Simulation summary

1. L12 Cu$_{3}$Ag (Pm$\bar{3}$m): r2SCAN meta-GGA transverse speed of sound in a polycrystal 2.257 km/s, elastic Debye temperature 321.7 K
2. Zr$_{3}$TiGe$_{4}$Si$_{4}$ (C222): PET-OMat-S (machine-learned potential) transverse speed of sound in a polycrystal 3.705 km/s, elastic Debye temperature 474.3 K
3. Cu3AgBr4 (P-43m): GGA-PBEsol (remark: doubtful) transverse speed of sound in a polycrystal 1.247 km/s, elastic Debye temperature 147.3 K
4. SnSiGeO$_{6}$ (P1): rigid-ion Morse (force field) transverse speed of sound in a polycrystal 1.905 km/s, elastic Debye temperature 245.7 K
5. SnPb$_{3}$Si$_{4}$C$_{5}$Ge$_{3}$ (Pm): MACE-MPA-0 (machine-learned potential) transverse speed of sound in a polycrystal 2.038 km/s, elastic Debye temperature 259.6 K
6. GeSn$_{3}$Si$_{2}$N$_{8}$ (Pm): GGA-PBEsol transverse speed of sound in a polycrystal 3.157 km/s, elastic Debye temperature 441.5 K
7. Al$_{5}$PAs$_{3}$Sb (Imm2): GGA-PBE transverse speed of sound in a polycrystal 3.295 km/s, elastic Debye temperature 376.8 K
8. Th$_{8}$CdCu$_{3}$ (P422): SevenNet-0 (machine-learned potential) transverse speed of sound in a polycrystal 1.145 km/s, elastic Debye temperature 129.3 K
9. Na$_{2}$AgIn$_{3}$S$_{6}$ (C2/m): r2SCAN+D4 transverse speed of sound in a polycrystal 2.644 km/s, elastic Debye temperature 321.4 K
10. Ca$_{10}$ZnCdO$_{12}$ (C2/m): MACE-MPA-0 (machine-learned potential) transverse speed of sound in a polycrystal 3.936 km/s, elastic Debye temperature 544.1 K
11. Ta$_{3}$Nb$_{3}$As$_{5}$P (Cm): PET-OMat-S (machine-learned potential) transverse speed of sound in a polycrystal 3.106 km/s, elastic Debye temperature 396.7 K
12. Ta$_{8}$B$_{3}$C (P422): GGA-PBEsol transverse speed of sound in a polycrystal 3.362 km/s, elastic Debye temperature 469.3 K